crystal; space group; system; theory; remark; result
HfZr2CN2; P3m1; V_{Hf}× center, 24-atom cell; PBE; -; density of electronic states g(E) within roughly 0.4 eV on either side of the Fermi level 0.184 states/eV per atom
HfZr2Ni3Al3; Amm2; -; LDA; -; density of electronic states g(E) within roughly 0.4 eV on either side of the Fermi level 0.542 states/eV per atom
PtSeTe; P3m1; neutral Pt-on-Se antisite, 27-atom cell; PBE; -; density of electronic states g(E) within roughly 0.4 eV on either side of the Fermi level 0.295 states/eV per atom
hcp Al; P63/mmc; In substituting for Al, 3.12% In; PBEsol; -; density of electronic states g(E) within roughly 0.4 eV on either side of the Fermi level 0.409 states/eV per atom
Hf2TiSe6; P-3m1; V_{Se}× center (site 1 of 3), 36-atom cell; PBE+D3(BJ); doubtful; density of electronic states g(E) within roughly 0.4 eV on either side of the Fermi level 0.310 states/eV per atom
ScAl2P3; P-6m2; Se_{P} center (next to 6 Al), 1 in 12; PBE; doubtful: the average over energy may be far from the value at the Fermi level itself, and can even change the other way; density of electronic states g(E) within roughly 0.4 eV on either side of the Fermi level 0.213 states/eV per atom
Ti8Si7Ge; P2/m; -; r2SCAN+D3(BJ); -; density of electronic states g(E) within roughly 0.4 eV on either side of the Fermi level 0.537 states/eV per atom
B2 CoAl; -; V_{Co}× center, 32-atom cell; PBE; -; density of electronic states g(E) within roughly 0.4 eV on either side of the Fermi level 0.447 states/eV per atom
alpha-TiCl3; R-3; -; LDA; -; "density of electronic states g(E) within roughly 0.4 eV on either side of the Fermi level 0.634 states/eV per atom; spin polarization near the Fermi level 84.37 %; max. atomic spin moment m_s 1.018 μB"
InAl3C3; P-6m2; P_{C} center (4-fold site), 1 in 12; SCAN; -; density of electronic states g(E) within roughly 0.4 eV on either side of the Fermi level 0.195 states/eV per atom
TaNbN; P31m; V_{N}× center (site 1 of 2), 27-atom cell; PBE; -; density of electronic states g(E) within roughly 0.4 eV on either side of the Fermi level 0.509 states/eV per atom
BaPtSb; P-6m2; -; optB88-vdW; doubtful; density of electronic states g(E) within roughly 0.4 eV on either side of the Fermi level 0.555 states/eV per atom
Hf3P2; Pnma; Nb_{Hf} center (site 1 of 3), 1 in 24; PBE; -; density of electronic states g(E) within roughly 0.4 eV on either side of the Fermi level 0.452 states/eV per atom
PtPdS4; P2/m; Sb substituting for Pt, 1 in 4; rev-vdW-DF2; -; density of electronic states g(E) within roughly 0.4 eV on either side of the Fermi level 0.275 states/eV per atom
LuNi2B2C; I4/mmm; N_{B} center, 25% N; MS2; doubtful: the average over energy may be far from the value at the Fermi level itself, and can even change the other way; density of electronic states g(E) within roughly 0.4 eV on either side of the Fermi level 0.405 states/eV per atom
TaP; P-6m2; Te substituting for P, under -1.2% of biaxial strain in the (0001) plane, 12.5% Te; PBE; -; density of electronic states g(E) within roughly 0.4 eV on either side of the Fermi level 0.225 states/eV per atom